rev-vdW-DF2 run on AlPbTe3 [P-31m] (remark: without LO-TO splitting) finished: highest-frequency Γ mode without LO–TO splitting = 228 cm-1
r2SCAN run on AgMgCsS2 [Cmme] finished: cell volume per atom = 27.7 Å3/atom
rVV10 run on Cu2Bi2O2SSe [P4mm] finished: elastic constant C33 = 92.84 GPa, elastic constant C44 = 23.79 GPa, Hill-averaged Poisson ratio = 0.330
HSE06 run on CrHfAs2 [P-3m1], -1% biaxial strain in the (0001) plane finished: magnetization M = 0.00 μB per atom
HSE06 run on AgLaSr2F8 [I4/mmm], lattice parameters set to Ca2LaAgF8 values finished: theoretical bandgap energy = 5.55 eV
MACE-MPA-0 (machine-learned potential) run on V7Ru [Im-3m] finished: formation energy = -0.17 eV per atom
HSEsol run on Mn2MgP2 [P-3m1] (remark: doubtful) finished: lowest zone-center optical phonon frequency (negative if imaginary) = 125.7 cm-1
HSE06 run on Zn3PI3 [Pm] finished: theoretical bandgap energy = 3.02 eV
PBEsol run on PbSiO4 [C222_1] finished: formation energy = -1.68 eV per atom
r2SCAN run on Te2SeSO8 [Cm], +3% (010) biaxial strain (remark: without LO-TO splitting) finished: highest-frequency Γ mode without LO–TO splitting = 964 cm-1
PBEsol run on CrSi2 [Fddd], (001) biaxial strain, ε∥ = +3%, ε⊥ = 0 finished: lowest zone-center optical phonon frequency (negative if imaginary) = 164.7 cm-1
PBEsol0+SOC run on Cd2Si2PSb3 [C2] finished: Debye temperature from elastic constants = 271.4 K